DFT results

According to DFT (PBEsol), ScBi2AlO6 (space group R3) ((0001) biaxial strain, ε∥ = +3%, ε⊥ = 0) has an energy relative to the unstrained cell of 23.14 meV/atom and a mean in-plane stress, positive in tension of 9.711 GPa.
At the PET-MAD-S 1.6 (machine-learned potential) level, NbTi5O12 (space group C2/m) ((001) plane strained biaxially by -1.6%) shows an energy relative to the unstrained cell of 6.928 meV/atom and a mean in-plane stress, positive in tension of -6.631 GPa.
At the GFN1-xTB (tight binding) level, Ga5AlP6 (space group P3m1) (+1% [1-100] uniaxial strain) shows an energy relative to the unstrained cell of 0.710 meV/atom and a uniaxial stress, positive in tension of 1.022 GPa.
At the DFT (PBEsol) level, LiBiTi2O6 (space group R3) ((0001) plane strained biaxially by +2%) shows an energy relative to the unstrained cell of 7.566 meV/atom and a mean in-plane stress, positive in tension of 5.260 GPa.
According to DFT (PBEsol), a nanosheet of HfTaSSe3 (biaxial in-plane strain ε = -1.6%) has an energy relative to the unstrained cell of 5.962 meV/atom and a mean in-plane stress, positive in tension of -1.678 N/m.
At the MACE-MPA-0 (machine-learned potential) level, K3Re2OBr10 (space group I4/mmm) (-3% [001] uniaxial strain) shows an energy relative to the unstrained cell of 1.005 meV/atom and a uniaxial stress, positive in tension of -0.291 GPa.
At the DFT (PBE) level, rhombohedral perovskite LaAlO3 ((0001) plane strained biaxially by +1%) shows an energy relative to the unstrained cell of 2.873 meV/atom and a mean in-plane stress, positive in tension of 3.971 GPa.
At the PET-OMat-S (machine-learned potential) level, BaSb2 (space group P21/m) ((001) plane strained biaxially by -1.5%) shows an energy relative to the unstrained cell of 2.466 meV/atom and a mean in-plane stress, positive in tension of -0.736 GPa.
At the DFT (r2SCAN) level, SiGe7 (space group P-43m) (+2% biaxial strain in the (110) plane) shows an energy relative to the unstrained cell of 9.869 meV/atom and a mean in-plane stress, positive in tension of 3.336 GPa.
At the DFT (PBE) level, fcc Au ((001) plane strained biaxially by +4.5%) (remark: doubtful) shows an energy relative to the unstrained cell of 4.763 meV/atom.
At the DFT (r2SCAN) level, stannite Cu2CdGeSe4 ((001) plane strained biaxially by -2.4%) shows an energy relative to the unstrained cell of 6.487 meV/atom and a mean in-plane stress, positive in tension of -1.850 GPa.
At the PBE+D3(BJ) level, ordered W0.5Mo0.5SSe (space group P-6m2) ((0001) plane strained biaxially by -1%) shows an energy relative to the unstrained cell of 3.226 meV/atom and a mean in-plane stress, positive in tension of -2.704 GPa.
According to PET-OMAD-S (machine-learned potential), PdNiGe2 (space group P21/m) ((010) plane strained biaxially by +4.5%) has an energy relative to the unstrained cell of 15.82 meV/atom and a mean in-plane stress, positive in tension of 3.840 GPa.
According to PBE+D3(BJ), Cu2WS2Se2 (space group Fmm2) (+0.8% [010] uniaxial strain) has an energy relative to the unstrained cell of 0.244 meV/atom and a uniaxial stress, positive in tension of 0.508 GPa.
At the DFT-LDA level, Zn4GeSi3N8 (space group P-4) (+0.8% biaxial strain in the (110) plane) shows an energy relative to the unstrained cell of 1.732 meV/atom and a mean in-plane stress, positive in tension of 3.537 GPa.
According to DFT (PBEsol), Cu2O (space group Pn-3m) (uniaxially strained by +3% along [111], zero transverse strain) has an energy relative to the unstrained cell of 3.019 meV/atom and a uniaxial stress, positive in tension of 3.890 GPa.